DFT results

At the HSE06 level, K2ZrO3 (C2/m) shows a calculated minimum direct band gap of 5.80 eV.
At the HSE06 level, RbSO2F (P21/m) shows a calculated minimum direct band gap of 5.73 eV.